When ordered Ga₀.₅Al₀.₅P (space group #115) is calculated with PBE, the wavenumber of the lowest-lying optical phonon at the Brillouin zone centre (negative if imaginary) is 122.8 1/cm. When Ta₃SbS₁₀ (space group #6) is calculated with MACE-MPA-0+D3(BJ) (machine-learned potential) (remark: doubtful: it relaxed to a cell whose proportions differ from the given one's by over 8%), the wavenumber of the lowest-lying optical phonon at the Brillouin zone centre (negative if imaginary) is -68.03 1/cm. When Zr₂TiNbN₄ (space group #47) is calculated with AM05, the wavenumber of the lowest-lying optical phonon at the Brillouin zone centre (negative if imaginary) is 119.8 1/cm. We ran PET-OMat-S (machine-learned potential) on purple plague (AuAl₂) (space group #225) (+0.8% uniaxial strain along [001]) and found that its wavenumber of the lowest-lying optical phonon at the Brillouin zone centre (negative if imaginary) is 200.7 1/cm. When HgBa₂CuO₄ (space group #123) is calculated with MACE-MPA-0 (machine-learned potential), the wavenumber of the lowest-lying optical phonon at the Brillouin zone centre (negative if imaginary) is 43.88 1/cm. We ran PBEsol on ScCu₂InO₄ (space group #164) and found that its wavenumber of the lowest-lying optical phonon at the Brillouin zone centre (negative if imaginary) is 44.55 1/cm. When ordered Sc₀.₅Al₀.₅N (space group #166) (+2% biaxial strain in the (11-20) plane) is calculated with PW91, the wavenumber of the lowest-lying optical phonon at the Brillouin zone centre (negative if imaginary) is 172.6 1/cm. When Pb₂HfTiO₆ (space group #99) is calculated with PBEsol, the wavenumber of the lowest-lying optical phonon at the Brillouin zone centre (negative if imaginary) is -65.18 1/cm, the average electronic part of the relative permittivity is 6.778 and the long-wavelength refractive index n_∞ averaged over polarisation directions is 2.603. When NaBr₂F (space group #123) is calculated with LDA, the wavenumber of the lowest-lying optical phonon at the Brillouin zone centre (negative if imaginary) is 48.87 1/cm. When CoNi₃Si₈ (space group #47) is calculated with GFN1-xTB (tight binding), the wavenumber of the lowest-lying optical phonon at the Brillouin zone centre (negative if imaginary) is -79.92 1/cm. When a sheet of GeO is calculated with PBEsol, the wavenumber of the lowest-lying optical phonon at the Brillouin zone centre (negative if imaginary) is 119.7 1/cm. We ran SevenNet-l3i5 (machine-learned potential) on Pb₂ZrTiO₆ (space group #38) and found that its wavenumber of the lowest-lying optical phonon at the Brillouin zone centre (negative if imaginary) is 20.65 1/cm.